Calculated properties

[PBE+D3(BJ)] MoOS [#129]: volume = 13.5 Å³/atom
[PET-MAD-S 1.6 (machine-learned potential)] RuMoSr4O8 [#65]: volume = 13.8 Å³/atom
[PET-MAD-S 1.6 (machine-learned potential)] Sn2Nb2ZrTa3 [#25]: volume = 19.2 Å³/atom
[Stillinger-Weber (force field)] Hg4TeS3 [#215]: volume = 27.1 Å³/atom